Crystal, Space group, Theory, Result
Y6SbAs3P2, C2/m, r²SCAN, partial DOS of Y 4d states at EF per eV and Y atom 0.097; partial DOS of Sb 5s states at EF per eV and Sb atom 0.00; partial DOS of Sb 5p states at EF per eV and Sb atom 0.13; partial DOS of As 4s states at EF per eV and As atom 0.00; partial DOS of As 4p states at EF per eV and As atom 0.073; partial DOS of P 3p states at EF per eV and P atom 0.057
AlAgMgBa, R3m, r²SCAN, partial DOS of Ba 5d states at EF per eV and Ba atom 1.14; partial DOS of Ag 4d states at EF per eV and Ag atom 0.046; partial DOS of Al 3p states at EF per eV and Al atom 0.58
Au2Ag2Cu3, C2/m, r²SCAN, partial DOS of Cu 3d states at EF per eV and Cu atom 0.097; partial DOS of Ag 4d states at EF per eV and Ag atom 0.046; partial DOS of Au 5d states at EF per eV and Au atom 0.071
Al6Ni6Ti, Immm, r²SCAN, partial DOS of Ti 3d states at EF per eV and Ti atom 1.30; partial DOS of Ni 3d states at EF per eV and Ni atom 0.52; partial DOS of Al 3p states at EF per eV and Al atom 0.29
K2TlPbBr6, P21/c, r2SCAN+rVV10, partial DOS of Tl 6s states at EF per eV and Tl atom 1.46; partial DOS of Tl 6p states at EF per eV and Tl atom 0.015; partial DOS of Pb 6s states at EF per eV and Pb atom 0.083; partial DOS of Pb 6p states at EF per eV and Pb atom 0.17; partial DOS of Br 4p states at EF per eV and Br atom 0.41
ZnAuTa, P4/nmm, r²SCAN, partial DOS of Ta 5d states at EF per eV and Ta atom 0.63; partial DOS of Au 5d states at EF per eV and Au atom 0.074; partial DOS of Zn 3d states at EF per eV and Zn atom 0.004
LaGeSb, Cmcm, r2SCAN+rVV10, partial DOS of La 5d states at EF per eV and La atom 0.32; partial DOS of La 4f states at EF per eV and La atom 0.071; partial DOS of Ge 4s states at EF per eV and Ge atom 0.007; partial DOS of Ge 4p states at EF per eV and Ge atom 0.19; partial DOS of Sb 5s states at EF per eV and Sb atom 0.040; partial DOS of Sb 5p states at EF per eV and Sb atom 0.23
Ca4GaSnN2, Amm2, r²SCAN, partial DOS of Ca 3d states at EF per eV and Ca atom 0.080; partial DOS of Ga 4s states at EF per eV and Ga atom 0.064; partial DOS of Ga 4p states at EF per eV and Ga atom 0.37; partial DOS of Sn 5s states at EF per eV and Sn atom 0.027; partial DOS of Sn 5p states at EF per eV and Sn atom 0.51; partial DOS of N 2p states at EF per eV and N atom 0.12
Zr4CN, I41md, r²SCAN, partial DOS of Zr 4d states at EF per eV and Zr atom 0.77; partial DOS of C 2p states at EF per eV and C atom 0.13; partial DOS of N 2p states at EF per eV and N atom 0.076
BaScMg4, F-43m, r²SCAN, partial DOS of Ba 5d states at EF per eV and Ba atom 0.75; partial DOS of Sc 3d states at EF per eV and Sc atom 1.73
RhYGe2, R-3m, r²SCAN, partial DOS of Y 4d states at EF per eV and Y atom 0.37; partial DOS of Rh 4d states at EF per eV and Rh atom 0.56; partial DOS of Ge 4s states at EF per eV and Ge atom 0.039; partial DOS of Ge 4p states at EF per eV and Ge atom 0.30
GaLaSb2, P6/mmm, r2SCAN+rVV10, partial DOS of La 5d states at EF per eV and La atom 0.088; partial DOS of La 4f states at EF per eV and La atom 0.050; partial DOS of Ga 4s states at EF per eV and Ga atom 0.044; partial DOS of Ga 4p states at EF per eV and Ga atom 0.17; partial DOS of Sb 5s states at EF per eV and Sb atom 0.021; partial DOS of Sb 5p states at EF per eV and Sb atom 0.27
Al5PtZr, P4/mmm, r²SCAN, partial DOS of Zr 4d states at EF per eV and Zr atom 0.67; partial DOS of Pt 5d states at EF per eV and Pt atom 0.12; partial DOS of Al 3p states at EF per eV and Al atom 0.19
LaMgNi, Pmma, r²SCAN, partial DOS of La 5d states at EF per eV and La atom 1.03; partial DOS of La 4f states at EF per eV and La atom 0.11; partial DOS of Ni 3d states at EF per eV and Ni atom 0.33
IrCo2, Cmcm, r²SCAN, partial DOS of Co 3d states at EF per eV and Co atom 0.85; partial DOS of Ir 5d states at EF per eV and Ir atom 0.66
Sn2Ni6B, Fm-3m, r²SCAN, partial DOS of Ni 3d states at EF per eV and Ni atom 0.66; partial DOS of Sn 5s states at EF per eV and Sn atom 0.048; partial DOS of Sn 5p states at EF per eV and Sn atom 0.39; partial DOS of B 2p states at EF per eV and B atom 0.21
Ga2Cu5Pt, Pbam, r²SCAN, partial DOS of Pt 5d states at EF per eV and Pt atom 0.31; partial DOS of Cu 3d states at EF per eV and Cu atom 0.11; partial DOS of Ga 4s states at EF per eV and Ga atom 0.064; partial DOS of Ga 4p states at EF per eV and Ga atom 0.48
Pt3Pd3Mn, R-3, r²SCAN, partial DOS of Mn 3d states at EF per eV and Mn atom 0.26; partial DOS of Pd 4d states at EF per eV and Pd atom 1.19; partial DOS of Pt 5d states at EF per eV and Pt atom 1.27
Ga6Mg2Sc, P6/mmm, r²SCAN, partial DOS of Sc 3d states at EF per eV and Sc atom 0.78; partial DOS of Ga 4s states at EF per eV and Ga atom 0.073; partial DOS of Ga 4p states at EF per eV and Ga atom 0.26
AmFrPo2, R-3m, r2SCAN+rVV10, partial DOS of Am 6d states at EF per eV and Am atom 0.12; partial DOS of Am 5f states at EF per eV and Am atom 1.95; partial DOS of Po 6p states at EF per eV and Po atom 0.60
Au10Pd2Sr, Fmmm, r²SCAN, partial DOS of Sr 4d states at EF per eV and Sr atom 0.21; partial DOS of Pd 4d states at EF per eV and Pd atom 0.33; partial DOS of Au 5d states at EF per eV and Au atom 0.084
Ga3RhBa, Imma, r²SCAN, partial DOS of Ba 5d states at EF per eV and Ba atom 0.23; partial DOS of Rh 4d states at EF per eV and Rh atom 0.40; partial DOS of Ga 4s states at EF per eV and Ga atom 0.031; partial DOS of Ga 4p states at EF per eV and Ga atom 0.28
AlIrTi, P-62m, r²SCAN, partial DOS of Ti 3d states at EF per eV and Ti atom 0.30; partial DOS of Ir 5d states at EF per eV and Ir atom 0.084; partial DOS of Al 3p states at EF per eV and Al atom 0.11
Hf2WFe5B2, P4/mbm, r²SCAN, partial DOS of Hf 5d states at EF per eV and Hf atom 0.051; partial DOS of W 5d states at EF per eV and W atom 0.039; partial DOS of Fe 3d states at EF per eV and Fe atom 0.12; partial DOS of B 2p states at EF per eV and B atom 0.022
Zn16AgSc2, R3m, r²SCAN, partial DOS of Sc 3d states at EF per eV and Sc atom 1.08; partial DOS of Ag 4d states at EF per eV and Ag atom 0.032; partial DOS of Zn 3d states at EF per eV and Zn atom 0.007
Zr5SbP2, I4/mcm, r²SCAN, partial DOS of Zr 4d states at EF per eV and Zr atom 0.60; partial DOS of Sb 5s states at EF per eV and Sb atom 0.010; partial DOS of Sb 5p states at EF per eV and Sb atom 0.049; partial DOS of P 3p states at EF per eV and P atom 0.095
NiPrGe3, Cmmm, r²SCAN, partial DOS of Pr 5d states at EF per eV and Pr atom 0.43; partial DOS of Ni 3d states at EF per eV and Ni atom 0.34; partial DOS of Ge 4s states at EF per eV and Ge atom 0.019; partial DOS of Ge 4p states at EF per eV and Ge atom 0.16
RhMgSi, P4/nmm, r²SCAN, partial DOS of Rh 4d states at EF per eV and Rh atom 0.43; partial DOS of Si 3p states at EF per eV and Si atom 0.43
IrRuW2, Pmma, r²SCAN, partial DOS of W 5d states at EF per eV and W atom 0.63; partial DOS of Ru 4d states at EF per eV and Ru atom 0.87; partial DOS of Ir 5d states at EF per eV and Ir atom 0.49
Zr4PN2, Cmcm, r²SCAN, partial DOS of Zr 4d states at EF per eV and Zr atom 0.59; partial DOS of P 3p states at EF per eV and P atom 0.078; partial DOS of N 2p states at EF per eV and N atom 0.083
Y8Pd24Al, Pm-3m, r²SCAN, partial DOS of Y 4d states at EF per eV and Y atom 0.26; partial DOS of Pd 4d states at EF per eV and Pd atom 0.058; partial DOS of Al 3p states at EF per eV and Al atom 0.26
AlCoLa, Pnma, r²SCAN, partial DOS of La 5d states at EF per eV and La atom 0.57; partial DOS of La 4f states at EF per eV and La atom 0.075; partial DOS of Co 3d states at EF per eV and Co atom 0.79; partial DOS of Al 3p states at EF per eV and Al atom 0.37